Calculated properties

rutile (TiO2), Os substituting for Ti, charge +2, spin 1, about C2h symmetry, nucleus: Ti with 6 O at 1.92 to 2.01 Å, 3.6 Å from the atom with the most spin, mean of 2 alike by DD-PBE0 on HSE06 geometries → integrated spin magnetization in the atom's Voronoi volume 0.012 electrons
4H-SiC in P63mc, No. 186, Mg substituting for Si next to B substituting for Si, 4H polytype, charge -1, spin 1, on the quasi-cubic site of Si and the quasi-cubic site of Si, about C1 symmetry, nucleus: C with 1 B at 1.78 Å and 3 Si at 1.88 to 1.90 Å, 2.63 Å from the atom with the most spin by r²SCAN on HSE06 geometries (remark: the ground state is unsure) → integrated spin magnetization in the atom's Voronoi volume 0.103 electrons
monoclinic HfO2, H interstitial defect next to Ta substituting for Hf, charge -1, spin 1/2, about C1 symmetry, nucleus: Hf with 7 O at 2.07 to 2.25 Å, 3.49 Å from the atom with the most spin by DD-PBE0 on HSE06 geometries → integrated spin magnetization in the atom's Voronoi volume 0.007 electrons
AlN, O substituting for N next to Ge substituting for Al, charge +1, spin 1/2, about Cs symmetry, nucleus: Al with 4 N at 1.87 to 1.90 Å, 3.09 Å from the atom with the most spin, mean of 2 alike by r²SCAN on HSE06 geometries (remark: this charge is never the stable one) → integrated spin magnetization in the atom's Voronoi volume 0.011 electrons
quartz (SiO2) in P3221, No. 154, Os substituting for Si, charge -1, spin 3/2, about C2 symmetry, nucleus: Si with 4 O at 1.60 to 1.62 Å, 3.03 Å from the atom with the most spin, mean of 2 alike by DFT-HSE06 → integrated spin magnetization in the atom's Voronoi volume 0.007 electrons, s-orbital spin population in the atom's PAW sphere 0.001 electrons, spin-up minus spin-down p occupation in the atom's PAW sphere 0.003 electrons, d contribution to the site's PAW-sphere spin magnetisation 0.003 electrons
A-La2O3, Sr substituting for La next to N substituting for O, charge +3, spin 1/2, on the O site with 4 La at a mean 2.39 Å, about C1 symmetry, nucleus: Sr with 7 O at 2.42 to 2.86 Å and 1 N at 2.66 Å, part of the defect, 2.66 Å from the atom with the most spin by r²SCAN on HSE06 geometries → integrated spin magnetization in the atom's Voronoi volume 0.000 electrons
sinoite (Si2N2O), vanadium substituting for Si, charge -1, spin 1, about C1 symmetry, nucleus: Si with 1 O at 1.63 Å and 3 N at 1.68 to 1.74 Å, 3.06 Å from the atom with the most spin by DFT-HSE06 → integrated spin magnetization in the atom's Voronoi volume 0.006 electrons, s-orbital spin population in the atom's PAW sphere 0.003 electrons, spin-up minus spin-down p occupation in the atom's PAW sphere 0.004 electrons, d contribution to the site's PAW-sphere spin magnetisation 0.001 electrons
ZnO, Sn substituting for Zn next to Ag substituting for Zn, charge +2, spin 1/2, about C1 symmetry, nucleus: Zn with 4 O at 1.94 to 2.00 Å, 3.05 Å from the atom with the most spin by DD-PBE0 on HSE06 geometries → integrated spin magnetization in the atom's Voronoi volume 0.009 electrons
diamond (C), substitutional Si next to substitutional N, charge 0, spin 1/2, about Cs symmetry, nucleus: Si with 1 N at 1.65 Å and 3 C at 1.73 to 1.74 Å, part of the defect, 2.7 Å from the atom with the most spin by r²SCAN on HSE06 geometries → integrated spin magnetization in the atom's Voronoi volume 0.002 electrons
GaP, P vacancy next to Mg substituting for Ga, charge -3, spin 1/2, about Cs symmetry, nucleus: P with 4 Ga at 2.33 to 2.43 Å, 2.43 Å from the atom with the most spin, mean of 2 alike by PBEsol on HSE06 geometries → integrated spin magnetization in the atom's Voronoi volume 0.029 electrons
GaN, Zn substituting for Ga next to Zn substituting for Ga, charge -1, spin 1/2, about Cs symmetry, nucleus: N with 3 Ga at 1.92 to 1.93 Å and 1 Zn at 2.02 Å, 3.21 Å from the atom with the most spin, mean of 2 alike by r²SCAN on HSE06 geometries → integrated spin magnetization in the atom's Voronoi volume 0.106 electrons
ZrSiO4 in I41/amd, Al on Si's site next to a vacancy of O, charge 0, spin 1/2, about Cs symmetry, nucleus: Si with 4 O at 1.63 to 1.65 Å, 5.51 Å from the atom with the most spin by DFT-HSE06 → integrated spin magnetization in the atom's Voronoi volume 0.004 electrons, s-orbital spin population in the atom's PAW sphere 0.002 electrons, spin-up minus spin-down p occupation in the atom's PAW sphere 0.001 electrons, d contribution to the site's PAW-sphere spin magnetisation 0.001 electrons
rutile SnO2 in P42/mnm, Al on Sn's site next to Ga on Sn's site, charge -1, spin 1/2, about Cs symmetry, nucleus: Sn with 6 O at 2.04 to 2.11 Å, 3.6 Å from the atom with the most spin by r²SCAN on HSE06 geometries → integrated spin magnetization in the atom's Voronoi volume -0.001 electrons
Si, Cu interstitial defect, charge 0, spin 1/2, about Td symmetry, nucleus: Si with 4 Si at 2.36 Å, 4.69 Å from the atom with the most spin, mean of 4 alike by r²SCAN on HSE06 geometries (remark: probably depends on the cell's size) → integrated spin magnetization in the atom's Voronoi volume 0.004 electrons
HfZrO4 in Pc, C on O's site next to N on O's site, polar orthorhombic phase, Hf and Zr in alternate (001) planes, charge 0, spin 1/2, on the O site with 2 Hf and 2 Zr at a mean 2.19 Å and the O site with 2 Hf and 2 Zr at a mean 2.19 Å, about C1 symmetry, nucleus: Hf with 6 O at 2.02 to 2.26 Å and 1 N at 2.56 Å, 3.6 Å from the atom with the most spin by DD-PBE0 on HSE06 geometries → integrated spin magnetization in the atom's Voronoi volume 0.023 electrons
GaAs, Si substituting for As next to O substituting for As, charge -1, spin 1/2, about C1 symmetry, nucleus: Ga with 4 As at 2.45 to 2.46 Å, 4.05 Å from the atom with the most spin, the lower in isotropic coupling's size of 2 such by DD-PBE0 on HSE06 geometries (remark: this charge is never the stable one) → integrated spin magnetization in the atom's Voronoi volume 0.024 electrons
β-Ga2O3, Ti substituting for Ga next to Li substituting for Ga, charge +1, spin 1, on the Ga site with 4 O at a mean 1.84 Å and the Ga site with 6 O at a mean 2.00 Å, about C1 symmetry, nucleus: Ti with 6 O at 1.75 to 2.21 Å, part of the defect, 4.55 Å from the atom with the most spin by DFT-HSE06 → integrated spin magnetization in the atom's Voronoi volume -0.001 electrons, d contribution to the site's PAW-sphere spin magnetisation -0.001 electrons
zinc-blende SiGe in F-43m, Ag on Si's site, an ordered alloy, charge -1, spin 1, about C3v symmetry, nucleus: Si with 4 Ge at 2.37 to 2.41 Å, 3.9 Å from the atom with the most spin, mean of 3 alike by DFT-HSE06 (remark: the ground state is unsure) → integrated spin magnetization in the atom's Voronoi volume 0.014 electrons, s-orbital spin population in the atom's PAW sphere 0.001 electrons, spin-up minus spin-down p occupation in the atom's PAW sphere 0.006 electrons
tetragonal GeO2, Si substituting for Ge next to Ga substituting for Ge, charge +1, spin 1, about Cs symmetry, nucleus: Si with 6 O at 1.73 to 1.85 Å, part of the defect, 4.62 Å from the atom with the most spin by PBEsol on HSE06 geometries (remark: not a gapped ground state in this method) → integrated spin magnetization in the atom's Voronoi volume -0.008 electrons
c-In2O3, Tc substituting for In, charge +1, spin 3/2, on the In site with 6 O at a mean 2.18 Å, about S6 symmetry, nucleus: Tc with 6 O at 2.04 Å, part of the defect and with the most spin by PBEsol on HSE06 geometries → integrated spin magnetization in the atom's Voronoi volume 2.243 electrons
corundum (Al2O3), La substituting for Al next to F substituting for O, charge 0, spin 1/2, about C1 symmetry, nucleus: Al with 5 O at 1.78 to 2.07 Å, 2.79 Å from the atom with the most spin by DD-PBE0 on HSE06 geometries (remark: this charge is never the stable one) → integrated spin magnetization in the atom's Voronoi volume 0.046 electrons
m-ZrO2, Os substituting for Zr, charge 0, spin 1, about C1 symmetry, nucleus: Zr with 7 O at 2.06 to 2.33 Å, 3.36 Å from the atom with the most spin by r²SCAN on HSE06 geometries → integrated spin magnetization in the atom's Voronoi volume 0.002 electrons
zircon-type HfSiO4, Hf vacancy next to Si on the Hf site, charge 0, spin 1, about C1 symmetry, nucleus: Hf with 8 O at 1.98 to 2.38 Å, 3.98 Å from the atom with the most spin by PBEsol on HSE06 geometries → integrated spin magnetization in the atom's Voronoi volume -0.009 electrons
InP, In vacancy next to P on the In site, charge 0, spin 1/2, about Cs symmetry, nucleus: In with 4 P at 2.51 to 2.73 Å, 6.27 Å from the atom with the most spin, mean of 2 alike by DD-PBE0 on HSE06 geometries (remark: a lower, rearranged state exists) → integrated spin magnetization in the atom's Voronoi volume 0.008 electrons